We ran r2SCAN on HfOZr (P2₁/c) and found that its density is 10.16 g/cm³, its energy above competing phases is 23 meV/atom, its cohesive energy is 6.90 eV/atom and its states at Fermi level is 0.28 per eV per atom.
We ran r2SCAN on Mg2TiO4 (P4122) and found that its density is 3.57 g/cm³, its energy above competing phases is 6 meV/atom and its cohesive energy is 5.94 eV/atom. In the lab, it shows a density of 3.52 g/cm³ (tetragonal).